DFT results

r2SCAN meta-GGA run on TiK2S3 in C2/c finished: net magnetic moment μ = 0.00 μ_B/atom
r2SCAN meta-GGA run on Bi3Au2Na3 in Cmcm finished: net magnetic moment μ = 0.00 μ_B/atom
r2SCAN meta-GGA run on MnCr3V6 in P2_1/m finished: net magnetic moment μ = 0.00 μ_B/atom
r2SCAN meta-GGA run on Sc7AgB24O48 in P1 (remark: the magnetic order is undecided) finished: net magnetic moment μ = 0.03 μ_B/atom
DFT (PBEsol) run on RhYO3 in Pnma finished: net magnetic moment μ = 0.00 μ_B/atom
r2SCAN meta-GGA run on Sc2AgSi2 in P4/mbm finished: net magnetic moment μ = 0.00 μ_B/atom
r2SCAN meta-GGA run on Ga9Co2Sc3 in Immm finished: net magnetic moment μ = 0.00 μ_B/atom
r2SCAN meta-GGA run on AlCuSm in P-62m (remark: 4f moments left out) finished: net magnetic moment μ = 0.00 μ_B/atom